NdZn₂Ge₂ (space group I4/mmm), (110) face / r2SCAN / surface energy: 0.68 J/m2